Simulation summary

monoclinic Ba2BiTaO6 by PBE => shortest distance between bismuth and a neighbouring atom 2.367 Å
Bi2Se3 in C2/c by PBE+D3(BJ) => shortest distance between bismuth and a neighbouring atom 2.794 Å
Bi in C2/m by PBEsol => shortest distance between bismuth and a neighbouring atom 3.177 Å
β-bismuth(I) iodide, C2/m configuration 1 prior to optimization by PBE+D3(BJ) => shortest distance between bismuth and a neighbouring atom 3.040 Å